Simulation summary

compound, symmetry, theory, result
Ga₂ZrGe(110), "I4̄m2, no. 119", r2SCAN meta-GGA, vacuum work function 4.05 eV
BaNi5Ga3, P63/mmc, r2SCAN meta-GGA, cell volume per atom 15.6 Å³ per atom